DFT results

NiSi (nickel monosilicide) (Pmmn), Pt atom occupying a Ni lattice site (Pt_Ni), 1 out of 16 / GGA-PBE (remark: doubtful: it includes the strain energy of another functional's geometry) / substitution energy: 0.0 eV
MgScB4 (Pmmm), Cu atom occupying a Mg lattice site (Cu_Mg), 1 out of 4 / GGA-PBE (remark: doubtful: it includes the strain energy of another functional's geometry) / substitution energy: 1.2 eV
Mg2Cd (Cmcm), Zn atom occupying a Mg lattice site (Zn_Mg) (next to 6 Cd and 6 Mg), 1 out of 24 / PET-OMAD-S (machine-learned potential) / substitution energy: 0.3 eV
Ti2VCN2 (P-3m1), Bi atom occupying a vanadium lattice site (Bi_V), 1 out of 4 / r²SCAN (remark: doubtful: it includes the strain energy of another functional's geometry) / substitution energy: 6.8 eV
Ge2InSbTe5 (P3m1), Bi atom occupying a Te lattice site (Bi_Te) (site 3 of 5), 1 out of 20 / r²SCAN (remark: doubtful: it includes the strain energy of another functional's geometry) / substitution energy: 0.7 eV
cubic strontium titanate (Pm-3m), Sb atom occupying a Ti lattice site (Sb_Ti), 1 out of 7 / r²SCAN (remark: doubtful: two programs disagree under PBEsol) / substitution energy: 6.4 eV
WMo3Se4Te4 (P3m1), Sb atom occupying a Te lattice site (Sb_Te) (site 2 of 4), 1 out of 12 / rVV10 / substitution energy: 1.0 eV
WMoSe2Te2 (P-6m2), I atom occupying a Se lattice site (I_Se), 1 out of 8 / SevenNet-0 (machine-learned potential) (remark: doubtful: it includes the strain energy of another functional's geometry) / substitution energy: 1.0 eV
Y4P2S3 (P-6m2), Cl atom occupying a S lattice site (Cl_S), 1 out of 9 / LDA / substitution energy: -0.1 eV
inverse spinel magnesium gallate (Imma), Sn atom occupying a Ga lattice site (Sn_Ga) (4-fold site), 1 out of 16 / GGA-PBE / substitution energy: 2.2 eV
BAlN2 (P-4m2), Ge substituting for Al, under -1% of biaxial strain in the (001) plane (on the ordered crystal's own axes), 1 in 8 / GGA-PBEsol / substitution energy: 4.3 eV
NbWS4 (P-6m2), Cl substituting for S (next to 3 W), 1 in 16 / LDA (remark: doubtful: it includes the strain energy of another functional's geometry) / substitution energy: 0.6 eV
AgSn2 (Fm-3m), In atom occupying a Sn lattice site (In_Sn), 1 out of 16 / PBE+rVV10L / substitution energy: 0.0 eV
GeSiC2 (P-4m2), Bi atom occupying a Ge lattice site (Bi_Ge), 1 out of 8 / LDA / substitution energy: 4.9 eV
Ag3Cu3Sn2 (Pmm2), Pd atom occupying an Ag lattice site (Pd_Ag) (site 2 of 2), 1 in every 12, with -0.75% equibiaxial strain parallel to (100) in the ordered crystal's frame / r²SCAN (remark: doubtful: it includes the strain energy of another functional's geometry) / substitution energy: -1.2 eV
InGa4AlP6 (P3m1), Fe atom occupying a Ga lattice site (Fe_Ga) (site 1 of 4), 1 out of 12 / optB88-vdW (remark: doubtful: it includes the strain energy of another functional's geometry) / substitution energy: 1.5 eV
WNbS3Te (P3m1), Fe atom occupying a Nb lattice site (Fe_Nb), 1 out of 4 / SevenNet-0 (machine-learned potential) (remark: doubtful: it includes the strain energy of another functional's geometry) / substitution energy: 0.9 eV
ZnAl6 (R-3m), Si atom occupying an Al lattice site (Si_Al) (site 1 of 3), 1 out of 24 / GGA-PBE / substitution energy: 0.5 eV
GaAlNAs (R3m), Sn atom occupying an Al lattice site (Sn_Al), 1 out of 7 / WC (remark: doubtful: it includes the strain energy of another functional's geometry) / substitution energy: 0.7 eV
FeNiAs4 (R-3m), Si substituting for As (4-fold site), 1 in 16 / GGA-PBE (remark: doubtful: it includes the strain energy of another functional's geometry) / substitution energy: -0.1 eV
zinc-blende ZnO, Ga atom occupying a Zn lattice site (Ga_Zn), 1 out of 16 / PBE+D3 (remark: doubtful: it includes the strain energy of another functional's geometry) / substitution energy: -0.7 eV
TaNbVN3 (P3m1), S atom occupying a N lattice site (S_N) (next to 3 Ta and 3 V), 1 out of 12 / GGA-PBE (remark: doubtful: it includes the strain energy of another functional's geometry) / substitution energy: 2.0 eV
TaWS2Se2 (P3m1), As atom occupying a S lattice site (As_S) (next to 3 W), 1 out of 8 / PET-OMat-S (machine-learned potential) (remark: doubtful: it includes the strain energy of another functional's geometry) / substitution energy: 1.5 eV
cubic rhenium trioxide (Pm-3m), Cl atom occupying an O lattice site (Cl_O), 1 out of 24 / GGA-PBEsol (remark: doubtful) / substitution energy: 2.7 eV
Mg3Zn2O5 (I4/mmm), Bi substituting for Mg (site 1 of 2), 1 in 15 / r²SCAN / substitution energy: 8.1 eV
TaNb2C3 (P-3m1), Pb atom occupying a Nb lattice site (Pb_Nb), 1 out of 8 / PET-OMat-S (machine-learned potential) / substitution energy: 7.6 eV
Ca3NbO4 (Pm-3m), Na substituting for Ca, 1 in 12 / r²SCAN+SOC (remark: doubtful: it includes the strain energy of another functional's geometry) / substitution energy: 1.4 eV
ScNbO4 (scandium niobate) (Pmc21), Ta atom occupying a Nb lattice site (Ta_Nb), 1 out of 4 / PET-OMat-S (machine-learned potential) / substitution energy: -1.0 eV
Nb4WCN4 (P3m1), S atom occupying a C lattice site (S_C), 1 out of 4 / r²SCAN / substitution energy: -0.1 eV
LaSc2RuO6 (R3), Sn atom occupying a Ru lattice site (Sn_Ru), 1 out of 4 / r²SCAN (remark: doubtful: it includes the strain energy of another functional's geometry) / substitution energy: -2.8 eV
InGaPSb (P3m1), Pb substituting for In, 1 in 9 / SevenNet-0 (machine-learned potential) / substitution energy: 0.7 eV
InGa3SeS3 (P3m1), P atom occupying a Se lattice site (P_Se), 1 out of 4 / LDA (remark: doubtful: it includes the strain energy of another functional's geometry) / substitution energy: 1.5 eV